First-principles data

## Ba₂OsGaO₆ in Fm3̄m, constrained to the Sr₂OsGaO₆ lattice
r²SCAN+D3(BJ) results
largest spin moment on one atom: 1.308 μB

## In3GaS4, sheet
r2SCAN results
electron effective mass: 0.28 electron masses

## SnGeO2 in P4/nmm, +1.6% biaxial strain in the (001) plane
LDA results
volume: 15.0 Å³ per atom

## Li₃Mn₆O₁₃ in C2/m
PBE+U results
lattice constant a: 14.33 Å
lattice constant b: 3.826 Å
lattice constant c: 9.141 Å
β of the conventional cell: 100.3 °

## Cs2Ni3TiF12 in R-3m
PBE+U results
magnetic moment: 0.11 μB per atom

## CuSnO₂ in P4mm
rev-vdW-DF2 results
bulk modulus: 37 GPa

## RuMoN₂ in P3̄m1
MACE-MPA-0 (machine-learned potential) results
lowest optical phonon at the zone centre (negative if imaginary): -183.6 cm⁻¹

## ordered MoTe₁.₇₅S₀.₂₅ in Cm, +1.5% (001) biaxial strain
rev-vdW-DF2 results
longest distance from S to its first shell of neighbours: 2.460 Å
strain normal to the (001) plane: -0.574 %

## ordered Sn₀.₂Si₀.₈C in P3m1
PW91 results
hole mass (harmonic mean over directions): 0.604 m_e

## β-In₂Se₃
PBE+D3(BJ) results
lowest optical phonon at the zone centre (negative if imaginary): -55.73 cm⁻¹

## ZrTiTe4, sheet, +1.2% biaxial strain in its plane
r²SCAN+D3(BJ)-ATM results
energy relative to the unstrained cell: 2.641 meV/atom
mean in-plane stress, positive in tension: 0.778 N/m

## InGaAlP₃ in Cm, at 1 gigapascals
PBE results
remark: without LO-TO splitting
highest zone-center phonon: 420 cm⁻¹